According to DFT (r2SCAN), (111) cleavage through a layer of substitutional Sc on Co sites in CoSi$_2$ (Fm$\bar{3}$m) (fluorite-type structure, 2.05 Sc per nm² or 1 per 4 primitive cells of the plane, neutral cell, cut between atomic planes 1.53 Å apart, with Si outermost on both sides, with Sc on the relaxed surface after cleaving) has a QTAIM atomic charge q(Sc) of 1.52 e, a minimum Sc-Si distance of 2.81 Å and a height of scandium relative to the outermost substrate atom of -0.40 Å.
According to DFT (r2SCAN), scandium diffusion by exchange with a vacancy in RuTi (Pm$\bar{3}$m) (starting from Sc on Ru's site and a vacancy of Ru, whose lowest pair has Sc moved to Ti's site) (remark: a structure wasn't relaxed in its final electronic state) has a net Bader charge of the Sc atom in the transition state of 1.35 e, a Sc magnetic moment at the saddle point of 0.09 μB, a V$_{rel}$ (saddle point) of 9.4 Å3, a closest Sc-Ru contact in the saddle-point configuration of 2.41 Å and a closest Sc-Ti contact in the saddle-point configuration of 2.74 Å.